DFT results

According to r2SCAN, the Ba–Mg antisite pair in Ba2MgB6O12 in R-3 (charge: 0) has a formation energy of a close antisite pair of 3.45 eV.

According to r2SCAN, the (001) surface of La2CuAuAl6 in P4mm (ending in La over Al and, on the other side, ending in Au over 2 Al) has an average surface energy of 1.52 J/m^2 and an isotropic part of the mean tensile surface stress of 0.2 N/m.

According to r2SCAN, an O self-interstitial adjacent to W replacing In in bixbyite In2O3 in Ia-3 has a metastable E(+3/+2) - E_VBM of 0.32 eV and a metastable E(+2/+1) - E_VBM of 0.25 eV.

According to HSE06, the (211) surface plane of BiCu2O4 in I4_1/a (outermost layer BiO, subsurface O, from the bulk band edges) has a CBM depth below vacuum of 4.4 eV.

At the r2SCAN level, the (103) surface plane of LaScSi in I4/mmm (outermost layer half a plane of Sc, subsurface Si) shows a displacement of surface scandium atoms away from the middle of the slab of -0.12 Å.

At the r²SCAN+rVV10 level, the (001) surface of PdGeSe4 in P2/m (ending in 2 Se over PdGe) shows a cleavage energy Ecl of 20.7 meV/Å^2 and a directionally averaged tensile surface stress of 0.2 N/m.

According to r²SCAN with HSE06 band edges, N on S's site in Zn5Se4S in R3m (in the growth that favours it most) has a formation energy E_f of the defect with charge +1 for a Fermi level at the top of the valence band of 3.08 eV, a formation energy E_f of the defect with charge 0 for a Fermi level at the top of the valence band of 2.81 eV and a formation energy E_f of the defect with charge -1 for a Fermi level at the top of the valence band of 2.92 eV.

According to r²SCAN+rVV10, RhSe in Cmcm has an E_form of -0.3 eV per atom.

According to r²SCAN+rVV10, the (100) surface plane of C12H8FeN10 in C2/m (outermost layer H, subsurface H, C, C, CH, N and C, from the bulk band edges) has an E_vac − E_VBM of 3.4 eV.

According to DD-RSH-CAM, Mg replacing Pr in Pr2O2Te in I4/mmm (remark: further charges may be stable; 4f levels left out) has an acceptor ionization energy (0/-1) of 0.69 eV and an E_CBM - E(0/-1) of 1.97 eV.

At the HSE06 level, Hf replacing Zr adjacent to F replacing O in m-ZrO2 shows an association energy (energy cost of separating the pair) for Fermi level at the host's own trapped hole's level of 0.00 eV, an association energy (energy cost of separating the pair) for Fermi energy at mid-gap of 0.00 eV, an association energy (energy cost of separating the pair) for Fermi energy at the conduction band edge of -0.02 eV and an association energy (energy cost of separating the pair) for neutral defects of -0.02 eV.

According to r2SCAN, a neutral missing Au atom in Au2Al in Pnma (4c position, (x, y, z) = (0.09, 0.25, 0.12), gold-rich environment) has a formation energy E_f of 0.5 eV.